Calculated properties

We ran DD-r2SCAN on P at the Hf position (PHf) in monoclinic HfO2 (M_tot = 0 μ_B at q = +1, M_tot = 1 μ_B at q = 0, metastable state at q = 0) (remark: one charge is never the lowest (negative U)) and found that its mass-weighted displacement ΔQ between the charge states (+1/0) is 3.53 amu^½ Å and its largest displacement of an atom between the charge states (+1/0) is 0.22 Å.